First-principles data

193Ir Mössbauer spectroscopy of cubic Al₂Ir₃La₅ (I2₁3, no. 199) was studied in r2SCAN, where its Ir quadrupole splitting equals 6.98 mm/s, its Ir-site Vzz equals 43.0 ×10²¹ V/m² and its iridium electric field gradient (EFG) asymmetry parameter equals 0.56.
Within r²SCAN+U+rVV10, monoclinic Br₆CuNp (C2, no. 5) is found to have a 3d-projected electron count per Cu site in the occupied bands of 9.5, an occupied Cu 3d band center relative to the valence band maximum of -3.61 eV, a 6d-projected electron count per Np site in the occupied bands of 2.2, a 5f-projected electron count per Np site in the occupied bands of 3.9, an occupied Np 5f band center relative to the valence band maximum of -0.73 eV and a 4p-projected electron count per Br site in the occupied bands of 5.2.
Within r2SCAN, 197Au Mössbauer spectroscopy of monoclinic Au₂Mn₂Pd₂Pt (C2/m, no. 12) is found to have an Au quadrupole splitting of 0.50 mm/s, an Au-site Vzz of 4.32 ×10²¹ V/m² and a gold electric field gradient (EFG) asymmetry parameter of 0.73.
orthorhombic AgGeRhS₄ (Imma, no. 74) was studied in HSE06 + spin-orbit coupling, where its σ/τ (undoped, 900 K) equals 0.00070 ×10¹⁸ per Ω m s.
Within r²SCAN + spin-orbit coupling, triclinic CrF₂O₈P₂V (P-1, no. 2) is found to have an orbital moment of Cr with magnetisation in the [1 −0.14 −0.05] direction of -0.028 μB, an orbital moment of V with magnetisation in the [1 −0.14 −0.05] direction of -0.003 μB, an orbital moment of Cr with magnetisation in the [−0.15 1 −0.72] direction of -0.029 μB and an orbital moment of V with magnetisation in the [−0.15 1 −0.72] direction of -0.003 μB.
Within r²SCAN + spin-orbit coupling, tetragonal Al₂MnTe₄ (I-4, no. 82) is found to have an orbital moment of Mn with magnetisation in the [0.07 0.31 1] direction of 0.027 μB and an orbital moment of Mn with magnetisation in the [1 0.91 −0.09] direction of 0.023 μB.
Within HSE06 + spin-orbit coupling, tetragonal Ba₄BiOP (I4mm, no. 107) is found to have an undoped conductivity σ along lattice vector a divided by scattering time τ at room temperature of 2.3e-06 ×10¹⁸ per Ω m s and a relaxation-time-normalized electrical conductivity of the undoped crystal parallel to the c axis at room temperature of 3.6e-07 ×10¹⁸ per Ω m s.
hexagonal In₃RuY₁₀ (P6₃/mmc, no. 194) was studied in r2SCAN, where its interstitial electron count per f.u. equals 0.65.
Within r²SCAN+rVV10, triclinic Cl₁₀OsY₆ (P-1, no. 2) is found to have a formation energy of -2.19 eV per atom.
In experiments on Te (P3121), the band gap is 0.33 eV (298 K). Within vdW-DF2, trigonal Te (P3₁21, no. 152) is found to have a computed minimum direct band gap of 0.56 eV.
orthorhombic Bi₄PtRh₂ (Fdd2, no. 43) was studied in r2SCAN, where its Rh-site Vzz equals 1.97 ×10²¹ V/m², its Pt-site Vzz equals -11.8 ×10²¹ V/m² and its platinum electric field gradient (EFG) asymmetry parameter equals 0.64.
triclinic Au₂F₁₉Sb₃Xe₂ (P-1, no. 2) was studied in r²SCAN+rVV10 shifted to the HSE06 gap, where its index of refraction n for 589 nm light equals 1.14.
monoclinic Au₂NaRb₃Sb₂ (Pm, no. 6) was studied in r²SCAN+rVV10, where its magnitude of the Au quadrupole coupling constant equals 642 MHz and its maximum gold nuclear quadrupole resonance (NQR) frequency equals 322 MHz.
Within r2SCAN, tetragonal Sb₄W₅ (I4/m, no. 87) is found to have a B/G of 1.85.
tetragonal Al₂CrPd (P4/mmm, no. 123) was studied in r²SCAN + spin-orbit coupling, where its chromium orbital moment m_orb for S ∥ c equals -0.006 μB and its m_orb(Cr) for M ∥ a equals -0.007 μB.
Within r²SCAN + spin-orbit coupling, negative charge carriers (e⁻) in orthorhombic Sb₂SrZn (Pnma, no. 62) (remark: The undoped crystal's own electrons and holes change the coefficient by 10 μV/K or more up to 10²⁰ per cm³ at 300 K, up to 10²⁰ at 600 K and up to 10²⁰ at 900 K, and the second set's often at heavier doping and lower temperature too. Those values, of which some even have their sign reversed, hang on the overlap, and on giving electrons and holes the same relaxation time. r2SCAN can close a real gap) is found to have a peak τ-scaled power factor σS²/τ at room temperature under the constraint abs(S) ≥ 100 μV K⁻¹ of 29 ×10¹⁰ W/(m K² s).